{"compound": "hcp Zn", "space_group": "P6_3/mmc", "method": "DFT (r2SCAN)", "a-axis length [Å]": 2.602, "lattice parameter c [Å]": 4.954, "experiment": "a = 2.665, c = 4.947 Å (hcp, 298 K)"}
{"compound": "senarmontite (Sb2O3)", "method": "r2SCANh", "a-axis length [Å]": 11.303, "experiment": "a = 11.152 Å (senarmontite, cubic, 299 K)"}